| Crystal | Space group | System | Functional | Remark | Result | measured |
|---|---|---|---|---|---|---|
| YGaN₂ | P4̄m2 | (110) biaxial strain, ε = +0.75% | LAK | - | hole mass (harmonic mean over directions) 1.483 m_e; energy relative to the unstrained cell 1.552 meV/atom; mean in-plane stress, positive in tension 1.023 GPa | - |
| Na₄H₃I | Pm3̄m | - | PBEsol | - | hole mass (harmonic mean over directions) 1.290 m_e; shear modulus (Hill average) 12.22 GPa; Young's modulus (Hill average) 30.08 GPa; highest zone-centre vibration of the computed cell 510.7 cm⁻¹; Poisson's ratio (Hill average) 0.231; longitudinal speed of sound in a polycrystal 4.107 km/s | - |
| cubic zinc monosulfide | - | (001) biaxial strain, ε = +0.8% | r2SCAN+D3(BJ) | - | hole mass (harmonic mean over directions) 0.399 m_e; energy relative to the unstrained cell 0.585 meV/atom; mean in-plane stress, positive in tension 0.699 GPa | unstrained ZnS (zincblende, F-43m): hole mass 0.59 m_e (300 K) |
| zinc-blende cadmium(II) telluride | F4̄3m | -1% uniaxial strain parallel to [111] | revPBE+D3(BJ) | - | hole mass (harmonic mean over directions) 0.175 m_e | unstrained CdTe (F-43m): hole mass 0.72 m_e |
| B₂AsSb | R3m | 8 GPa | WC | - | hole mass (harmonic mean over directions) 0.229 m_e | - |
| nitratine (NaNO3) | R-3c | at 5 GPa | LDA | doubtful | hole mass (harmonic mean over directions) 5.710 m_e | - |
| 3C-carborundum | - | (001) biaxial strain, ε = -0.5% | PBEsol | - | hole mass (harmonic mean over directions) 0.492 m_e; energy relative to the unstrained cell 0.913 meV/atom; mean in-plane stress, positive in tension -2.181 GPa | unstrained SiC (3C, F-43m): hole mass 0.45 m_e |
| ordered Mg₀.₅Cd₀.₅Se | P3m1 | - | PBE | - | hole mass (harmonic mean over directions) 0.353 m_e | - |
| lithium niobite (LiNbO₂) | - | - | optB86b-vdW | - | hole mass (harmonic mean over directions) 0.643 m_e | - |
| Sr2ZnN2 | I4/mmm | - | vdW-DF-C09 | doubtful | hole mass (harmonic mean over directions) 0.725 m_e | - |
| GaB2N2P | I-4m2 | - | r2SCAN | - | hole mass (harmonic mean over directions) 0.344 m_e; shear modulus (Hill average) 170.0 GPa; Young's modulus (Hill average) 403.9 GPa; elastic constant C11 459.6 GPa; elastic constant C12 33.86 GPa | - |
| zinc-blende indium monophosphide | F4̄3m | -0.75% uniaxial strain parallel to [001] | PBE | - | hole mass (harmonic mean over directions) 0.125 m_e | unstrained InP (F-43m): hole mass 0.6 m_e (300 K) |
| ordered Sc₀.₂₅In₀.₂₅Al₀.₅N | P4mm | keeping the ScGaAl₂N₄ lattice | MS2 | - | hole mass (harmonic mean over directions) 0.497 m_e | - |
| ScYGaN3 | P3m1 | on the lattice of ScInGaN3 | PBEsol | - | hole mass (harmonic mean over directions) 0.603 m_e | - |
| alpha-elemental boron | R3̄m | (0001) biaxial strain, ε = -2% | PBEsol | - | hole mass (harmonic mean over directions) 0.257 m_e; energy relative to the unstrained cell 12.30 meV/atom; mean in-plane stress, positive in tension -12.83 GPa | unstrained B (β-rhombohedral, R-3m): hole mass 1.8 m_e |
| ordered AlP₀.₅Sb₀.₅ | P3m1 | 1 GPa | PBEsol | doubtful: the gap is so narrow that the bands may be inverted | hole mass (harmonic mean over directions) 0.266 m_e | - |